DFT results

At the PBEsol level, ordered Zr0.5Ti0.5Ir2Cu [#123] (1/1 superlattice) shows an average volume per atom of 14 Å³ per atom.